Simulation summary

According to r2SCAN+rVV10, amorphous Hf0.57W0.38La0.05O2.35 (remark: a learned potential made the glass) has a density of 7.524 g cm⁻³, a tensile modulus of 81.645 GPa, an average cation coordination number of 5.849, an average nearest-neighbor bond length of 2.038 Å and a formation energy of -3.055 eV per atom.
According to r2SCAN+rVV10, amorphous Hf0.88Si0.12Ox (remark: a learned potential made the glass) has a density of 8.715 g cm⁻³, a tensile modulus of 142.627 GPa, an average cation coordination number of 6.126, an average nearest-neighbor bond length of 2.068 Å and a formation energy of -3.631 eV per atom.
According to r2SCAN+rVV10, amorphous S0.57Sb0.43 (remark: a learned potential made the glass) has a density of 4.19 g cm⁻³.
At the r2SCAN+rVV10 level, amorphous Hf0.66Ti0.28Nb0.06O2.03 (remark: a learned potential made the glass) shows a density of 7.728 g cm⁻³, a tensile modulus of 145.287 GPa, an average cation coordination number of 6.192, an average nearest-neighbor bond length of 2.055 Å and a formation energy of -3.563 eV per atom.
According to r2SCAN+rVV10, amorphous Si0.5B0.45Li0.05O1.7 (remark: a learned potential made the glass; the cells have voids) has a density of 2.12 g cm⁻³.
According to r2SCAN+rVV10, amorphous Ta0.86Nb0.14Ox (remark: a learned potential made the glass) has a density of 7.03 g cm⁻³.
According to r2SCAN+rVV10, amorphous Se0.55Te0.28Ge0.17 (remark: a learned potential made the glass) has a density of 4.66 g cm⁻³.
At the r2SCAN+rVV10 level, amorphous Al0.53Sr0.37P0.1O1.42 (remark: a learned potential made the glass) shows a density of 3.522 g cm⁻³, a tensile modulus of 77.934 GPa, an average cation coordination number of 5.170, an average nearest-neighbor bond length of 2.169 Å and a formation energy of -3.209 eV per atom.
According to r2SCAN+rVV10, amorphous Si63Al37 oxynitride with 30% N (remark: a learned potential made the glass) has a density of 2.804 g cm⁻³, a tensile modulus of 140.760 GPa, an average cation coordination number of 4.092, an average nearest-neighbor bond length of 1.727 Å and a formation energy of -2.389 eV per atom.
According to a learned potential, amorphous Sb23Si18Ge12Te26.3Se20.7 has a density of 4.707 g cm⁻³, an atomic number density ρ0 of 30.916 atoms/nm³ and an average CN of 2.959.
According to r2SCAN meta-GGA, amorphous Fe73Si17Nb10 (remark: a learned potential made the glass) has a density of 7.28 g cm⁻³.
According to r2SCAN+rVV10, amorphous In39Ga30Zn19Sn12 oxide (remark: a learned potential made the glass) has a density of 6.212 g cm⁻³, a tensile modulus of 108.330 GPa, an average cation coordination number of 5.168, an average nearest-neighbor bond length of 2.052 Å and a formation energy of -1.816 eV per atom.
According to r2SCAN meta-GGA, amorphous Fe0.66Si0.2B0.14 (remark: a learned potential made the glass) has a density of 6.70 g cm⁻³.
At the r2SCAN+rVV10 level, amorphous Al0.8Hf0.2O1.6 (remark: a learned potential made the glass) shows a density of 4.732 g cm⁻³, a tensile modulus of 152.853 GPa, an average cation coordination number of 4.938, an average nearest-neighbor bond length of 1.880 Å and a formation energy of -3.333 eV per atom.
At the r2SCAN meta-GGA level, amorphous Ca-Ti-La (20 at.% Ti and 10 at.% La, balance Ca) (remark: a learned potential made the glass; the alloy has partly unmixed; some cells are partly ordered) shows a density of 2.27 g cm⁻³.
According to r2SCAN+rVV10, amorphous Si60Al40 oxynitride with 16% N (remark: a learned potential made the glass) has a density of 2.681 g cm⁻³, a tensile modulus of 118.938 GPa, an average cation coordination number of 4.142, an average nearest-neighbor bond length of 1.719 Å and a formation energy of -2.675 eV per atom.
At the r2SCAN+rVV10 level, amorphous Al0.61Nb0.39O1.89 (remark: a learned potential made the glass) shows a density of 3.935 g cm⁻³, a tensile modulus of 125.379 GPa, an average cation coordination number of 5.078, an average nearest-neighbor bond length of 1.888 Å and a formation energy of -3.048 eV per atom.
According to r2SCAN+rVV10, non-crystalline hafnium silicon aluminum titanium oxide (Hf0.54Si0.24Al0.11Ti0.11O1.945) (remark: a learned potential made the glass) has a density of 6.40 g cm⁻³.
According to a learned potential, amorphous Si0.72Sc0.28O1.86 has a density of 2.523 g cm⁻³, an atomic number density ρ0 of 69.447 atoms/nm³ and an average cation coordination number of 4.379.
At the r2SCAN+rVV10 level, amorphous silicon yttrium oxynitride (Y/(Si+Y) = 0.28, N/(N+O) = 0.67) (remark: a learned potential made the glass) shows a density of 3.681 g cm⁻³, a tensile modulus of 154.888 GPa, an average cation coordination number of 4.661, an average nearest-neighbor bond length of 1.981 Å and a formation energy of -1.926 eV per atom.
At the r2SCAN+rVV10 level, amorphous In0.61Ga0.24Sn0.15Ox (remark: a learned potential made the glass) shows a density of 6.470 g cm⁻³, a tensile modulus of 113.432 GPa, an average cation coordination number of 5.446, an average nearest-neighbor bond length of 2.089 Å and a formation energy of -1.835 eV per atom.
At the r2SCAN+rVV10 level, amorphous Ge26Se43Te31 (remark: a learned potential made the glass) shows a density of 4.660 g cm⁻³, a tensile modulus of 16.728 GPa, a mean coordination number (MCN) of 2.537, an average nearest-neighbor bond length of 2.490 Å and a formation energy of -0.093 eV per atom.
At the r2SCAN+rVV10 level, amorphous Ti0.57Nb0.43O2.21 (remark: a learned potential made the glass) shows a density of 4.163 g cm⁻³, a tensile modulus of 87.765 GPa, an average cation coordination number of 5.568, an average nearest-neighbor bond length of 1.941 Å and a formation energy of -3.072 eV per atom.
At the r2SCAN+rVV10 level, amorphous Si49Al22B21Zn8 oxide (remark: a learned potential made the glass) shows a density of 2.477 g cm⁻³, a tensile modulus of 61.785 GPa, an average cation coordination number of 3.834, an average nearest-neighbor bond length of 1.648 Å and a formation energy of -2.823 eV per atom.